Within PBE0-D3(BJ)//ωB97X-D3(BJ), the exchange reaction HfHI3(g) + SiH4(g) → HfH2I2(g) + SiH3I(g) (remark: not checked against measurements) is found to have an enthalpy of reaction at 298 K of 122.6 kJ mol⁻¹.
the protonolysis reaction RuF5(g) + HCOOH(g) → Ru(HCOO)F4(g) + HF(g) was studied in ωB97M-V//ωB97X-D3(BJ) (remark: this method missed its lab check on transition metals' reaction enthalpies), where its enthalpy of reaction at 298 K equals -87.3 kJ mol⁻¹, its Gibbs free energy of reaction at 100 °C and 1 bar equals -71.5 kJ mol⁻¹, its Gibbs free energy of reaction at 200 °C and 1 bar equals -67.6 kJ mol⁻¹, its Gibbs free energy of reaction at 300 °C and 1 bar equals -64.0 kJ mol⁻¹ and its Gibbs free energy of reaction at 400 °C and 1 bar equals -60.6 kJ mol⁻¹.
Within ωB97M-V//ωB97X-D3(BJ), the gas-phase ligand exchange WH2Cp2 + Al(N(CH3)2)3 → WH(N(CH3)2)Cp2 + AlH(N(CH3)2)2 (remark: not checked against measurements) is found to have an enthalpy of reaction at 298 K of 106.1 kJ mol⁻¹, a Gibbs free energy of reaction at 100 °C and 1 bar of 100.1 kJ mol⁻¹, a Gibbs free energy of reaction at 200 °C and 1 bar of 98.2 kJ mol⁻¹, a Gibbs free energy of reaction at 300 °C and 1 bar of 96.2 kJ mol⁻¹ and a Gibbs free energy of reaction at 400 °C and 1 bar of 94.1 kJ mol⁻¹.
gas-phase abstraction from Al(C2H5)3 by atomic bromine to form Al(C2H4)(C2H5)2 and HBr was studied in CCSD(T)//ωB97X-D3(BJ), where its enthalpy of reaction at 298 K equals -3.2 kJ mol⁻¹.
Within CCSD(T)//ωB97X-D3(BJ), gas-phase abstraction from AlH(CH3)2 by atomic bromine to form Al(CH3)2 and HBr is found to have an enthalpy of reaction at 298 K of -7.6 kJ mol⁻¹.
Within ωB97M-V//ωB97X-D3(BJ), the vapor-phase conversion of In(CH3)3 to In(CH3N(CH3)NH)(CH3)2 by protonolysis with (CH3)2NNH2 (byproduct CH4) is found to have an enthalpy of reaction at 298 K of -50.3 kJ mol⁻¹, a Gibbs free energy of reaction at 100 °C and 1 bar of -33.2 kJ mol⁻¹, a Gibbs free energy of reaction at 200 °C and 1 bar of -28.1 kJ mol⁻¹, a Gibbs free energy of reaction at 300 °C and 1 bar of -22.8 kJ mol⁻¹ and a Gibbs free energy of reaction at 400 °C and 1 bar of -17.4 kJ mol⁻¹.
the gas-phase reaction Al(CH3CH(CH3)O)(CH3)2 + Si(OH)2(OSiH3)2 → Al(OSi(OH)(OSiH3)2)(CH3)2 + CH3CH(CH3)OH (second reactant: a molecular model of a geminal silanol; surface modeled: silica) was studied in PW6B95-D3(BJ)//ωB97X-D3(BJ) (remark: not checked against measurements; the pair has a much lower bound form, so the molecule may stay on the site instead; the new group bends back onto the metal, which a surface may not allow), where its enthalpy of reaction at 298 K equals -44.5 kJ mol⁻¹.
Within r²SCAN-D4//ωB97X-D3(BJ), gas-phase Pt(acac)2 + O -> Pt(CH3C(O)CHC(CH2)O)(acac) + OH (acac: acetylacetonate) (remark: the same calculation in ωB97M-V missed its lab check on transition metals' reaction enthalpies) is found to have an enthalpy of reaction at 298 K of -66.3 kJ mol⁻¹.
gas-phase abstraction from Ta(CH3)3Cl2 by atomic hydrogen to form Ta(CH2)(CH3)2Cl2 and H2 was studied in PW6B95-D3(BJ)//ωB97X-D3(BJ) (remark: the same calculation in ωB97M-V missed its lab check on transition metals' reaction enthalpies), where its enthalpy of reaction at 298 K equals -29.7 kJ mol⁻¹.
the gas-phase protolysis MoH2(EtCp)2 + HCOOH → MoH(EtCp)2(HCOO) + H2 was studied in PW6B95-D3(BJ)//ωB97X-D3(BJ) (remark: the same calculation in ωB97M-V missed its lab check on transition metals' reaction enthalpies), where its enthalpy of reaction at 298 K equals -29.4 kJ mol⁻¹.
the formation of PtH(GeH3)Cl2(CO) from PtCl2(CO) and GeH4 by gas-phase oxidative addition was studied in CCSD(T)//ωB97X-D3(BJ) (remark: the same calculation in ωB97M-V missed its lab check on transition metals' reaction enthalpies; a species has a lower, rearranged form; the bond is only partly broken in the product), where its enthalpy of reaction at 298 K equals -131.1 kJ mol⁻¹.
Within CCSD(T)//ωB97X-D3(BJ), the gas-phase abstraction reaction of AlF3 with GeH3 to give AlF2 and GeH3F is found to have an enthalpy of reaction at 298 K of 120.0 kJ mol⁻¹.
Within ωB97M-V//ωB97X-D3(BJ), the gas-phase ligand exchange Nb(C2H5)F4 + Zn(C2H5)2 → Nb(C2H5)2F3 + Zn(C2H5)F (remark: not checked against measurements) is found to have an enthalpy of reaction at 298 K of 44.1 kJ mol⁻¹, a Gibbs free energy of reaction at 100 °C and 1 bar of 49.9 kJ mol⁻¹, a Gibbs free energy of reaction at 200 °C and 1 bar of 50.8 kJ mol⁻¹, a Gibbs free energy of reaction at 300 °C and 1 bar of 51.6 kJ mol⁻¹ and a Gibbs free energy of reaction at 400 °C and 1 bar of 52.3 kJ mol⁻¹.
the protonolysis reaction Mo(CH2CHCH2)4(g) + HCl(g) → Mo(CH2CHCH2)3Cl(g) + CH3CHCH2(g) was studied in ωB97M-V//ωB97X-D3(BJ) (remark: this method missed its lab check on transition metals' reaction enthalpies), where its enthalpy of reaction at 298 K equals -65.5 kJ mol⁻¹, its Gibbs free energy of reaction at 100 °C and 1 bar equals -95.0 kJ mol⁻¹, its Gibbs free energy of reaction at 200 °C and 1 bar equals -102.3 kJ mol⁻¹, its Gibbs free energy of reaction at 300 °C and 1 bar equals -109.3 kJ mol⁻¹ and its Gibbs free energy of reaction at 400 °C and 1 bar equals -116.2 kJ mol⁻¹.
the formation of Sn(SiCl2CH3)(CH3)3 from Sn(CH3)4 and SiCl2 via gas-phase insertion was studied in PBE0-D3(BJ)//ωB97X-D3(BJ), where its enthalpy of reaction at 298 K equals -209.5 kJ mol⁻¹.
Within PBE0-D3(BJ)//ωB97X-D3(BJ), the gas-phase ligand exchange PtCl2(CO)2 + GeH4 → PtHCl(CO)2 + GeH3Cl (remark: not checked against measurements) is found to have an enthalpy of reaction at 298 K of -41.1 kJ mol⁻¹.
Within ωB97M-V//ωB97X-D3(BJ), the gas-phase silylation Ti(CH3CH(CH3)O)4 + SiH4 → Ti(CH3CH(CH3)O)3(SiH3) + CH3CH(CH3)OH (remark: not checked against measurements) is found to have an enthalpy of reaction at 298 K of 137.2 kJ mol⁻¹, a Gibbs free energy of reaction at 100 °C and 1 bar of 118.5 kJ mol⁻¹, a Gibbs free energy of reaction at 200 °C and 1 bar of 112.7 kJ mol⁻¹, a Gibbs free energy of reaction at 300 °C and 1 bar of 106.7 kJ mol⁻¹ and a Gibbs free energy of reaction at 400 °C and 1 bar of 100.6 kJ mol⁻¹.
the exchange reaction W(CH3)F5(g) + Al(CH3)3(g) → W(CH3)2F4(g) + Al(CH3)2F(g) was studied in ωB97M-V//ωB97X-D3(BJ) (remark: not checked against measurements), where its enthalpy of reaction at 298 K equals -77.3 kJ mol⁻¹, its Gibbs free energy of reaction at 100 °C and 1 bar equals -75.6 kJ mol⁻¹, its Gibbs free energy of reaction at 200 °C and 1 bar equals -75.7 kJ mol⁻¹, its Gibbs free energy of reaction at 300 °C and 1 bar equals -75.8 kJ mol⁻¹ and its Gibbs free energy of reaction at 400 °C and 1 bar equals -76.0 kJ mol⁻¹.
the gas-phase ligand exchange SnH2Cl2 + BH3 → SnH3Cl + BH2Cl was studied in CCSD(T)//ωB97X-D3(BJ) (remark: not checked against measurements), where its enthalpy of reaction at 298 K equals -12.9 kJ mol⁻¹.
the gas-phase oxidative addition Rh(MeCp) + GeH4 → RhH(GeH3)(MeCp) was studied in PW6B95-D3(BJ)//ωB97X-D3(BJ) (remark: the same calculation in ωB97M-V missed its lab check on transition metals' reaction enthalpies; a species has a lower, rearranged form; a species has a lower isomer), where its enthalpy of reaction at 298 K equals -164.4 kJ mol⁻¹.
the gas-phase ligand exchange WO2Cl2 + Ga(CH3)3 → WO2(CH3)Cl + Ga(CH3)2Cl was studied in PW6B95-D3(BJ)//ωB97X-D3(BJ) (remark: not checked against measurements), where its enthalpy of reaction at 298 K equals -32.8 kJ mol⁻¹.
the protonolysis reaction TaI5(g) + CH3SH(g) → Ta(CH3S)I4(g) + HI(g) was studied in PW6B95-D3(BJ)//ωB97X-D3(BJ) (remark: the same calculation in ωB97M-V missed its lab check on transition metals' reaction enthalpies), where its enthalpy of reaction at 298 K equals 9.7 kJ mol⁻¹.
Within ωB97M-V//ωB97X-D3(BJ), the exchange reaction Ti(CH3)Cl3(g) + SiCl4(g) → TiCl4(g) + SiCl3CH3(g) (remark: not checked against measurements) is found to have an enthalpy of reaction at 298 K of -78.1 kJ mol⁻¹, a Gibbs free energy of reaction at 100 °C and 1 bar of -76.4 kJ mol⁻¹, a Gibbs free energy of reaction at 200 °C and 1 bar of -75.8 kJ mol⁻¹, a Gibbs free energy of reaction at 300 °C and 1 bar of -75.1 kJ mol⁻¹ and a Gibbs free energy of reaction at 400 °C and 1 bar of -74.4 kJ mol⁻¹.
Within ωB97M-V//ωB97X-D3(BJ), the gas-phase abstraction reaction of In(CH3)3 with NH2 to give In(CH2)(CH3)2 and NH3 is found to have an enthalpy of reaction at 298 K of -28.3 kJ mol⁻¹, a Gibbs free energy of reaction at 100 °C and 1 bar of -29.9 kJ mol⁻¹, a Gibbs free energy of reaction at 200 °C and 1 bar of -30.8 kJ mol⁻¹, a Gibbs free energy of reaction at 300 °C and 1 bar of -31.7 kJ mol⁻¹ and a Gibbs free energy of reaction at 400 °C and 1 bar of -32.8 kJ mol⁻¹.